Simulation summary

formula; symmetry; case; functional; remark; result
NbHf₂TiTe₈; #1; -; r²SCAN+D3(BJ); -; average DOS within approximately ±0.4 eV of the Fermi level 0.443 states/eV per atom
Pt₃PdFe; #8; -; DFT (PBEsol); -; "average DOS within approximately ±0.4 eV of the Fermi level 1.155 states/eV per atom; degree of spin polarisation around EF -15.16 %; shear modulus (VRH average) 82.65 GPa; Hill-averaged Young's modulus 222.7 GPa; maximum zone-centre phonon frequency ω_max of the modelled cell 199.0 cm⁻¹; largest local magnetic moment (spin contribution) 3.149 μ_B"
Pd₁₄VSc; #123; neutral Sc-on-Pd antisite defect (Sc_Pd) (site 3 of 5), 32-atom supercell; AM05; -; "average DOS within approximately ±0.4 eV of the Fermi level 1.042 states/eV per atom; degree of spin polarisation around EF 7.76 %; net μ_spin per cell 1.924 μ_B; largest local magnetic moment (spin contribution) 0.814 μ_B"
Sc4B7C; Pmm2; middle pair; DFT (PBEsol); -; "average DOS within approximately ±0.4 eV of the Fermi level 0.278 states/eV per atom; energy of the pair relative to the two isolated defects 0.100 eV"
Pd₉VTa₂; #123; -; r2SCAN meta-GGA; not the ground state; "average DOS within approximately ±0.4 eV of the Fermi level 0.708 states/eV per atom; degree of spin polarisation around EF 40.05 %; largest local magnetic moment (spin contribution) 2.314 μ_B"
BiCdTl₃; #11; -; rMS-RPBEl; -; average DOS within approximately ±0.4 eV of the Fermi level 0.431 states/eV per atom
InZnCa; #62; neutral In vacancy (VIn), 24-atom supercell; r2SCAN meta-GGA; -; average DOS within approximately ±0.4 eV of the Fermi level 0.425 states/eV per atom
Pt₂Te; #194; substitutional P impurity at the Te site (PTe), 1 out of 8; HISS; -; average DOS within approximately ±0.4 eV of the Fermi level 0.310 states/eV per atom
Y₆GeTe₃Se₂; #12; substitutional Cl impurity at the Te site (ClTe) (site 1 of 2), 1 out of 9; DFT (PBEsol); -; average DOS within approximately ±0.4 eV of the Fermi level 0.415 states/eV per atom
InZn₄Ag₃La₂; #115; neutral Ag vacancy (VAg) (4-fold site), 30-atom supercell; BLYP; -; average DOS within approximately ±0.4 eV of the Fermi level 0.722 states/eV per atom
HfTa2AlC2; P63/mmc; Ge substituting for C, 1 in 16; HSE12s; -; average DOS within approximately ±0.4 eV of the Fermi level 0.241 states/eV per atom
SnSi₃C₂Ge₂; #156; neutral Si vacancy (VSi) (site 6 of 6), 48-atom supercell; r2SCAN meta-GGA; -; average DOS within approximately ±0.4 eV of the Fermi level 0.124 states/eV per atom
Mo₃Ge₄Si₂; #12; neutral Ge vacancy (VGe) (next to 3 Ge, 5 Mo and 2 Si), 27-atom supercell; HSE06 hybrid DFT; -; average DOS within approximately ±0.4 eV of the Fermi level 0.337 states/eV per atom
Ba2Au2Sn; C2/m; -; r²SCAN+rVV10; -; average DOS within approximately ±0.4 eV of the Fermi level 0.364 states/eV per atom
ZnAu₂Pd₉; #123; substitutional Pt impurity at the Pd site (PtPd) (site 2 of 4), 1 out of 36; r²SCAN+D3(BJ)-ATM; -; average DOS within approximately ±0.4 eV of the Fermi level 0.985 states/eV per atom
Ag₃Cu₅Ti; #44; -; r2SCAN meta-GGA; -; average DOS within approximately ±0.4 eV of the Fermi level 0.638 states/eV per atom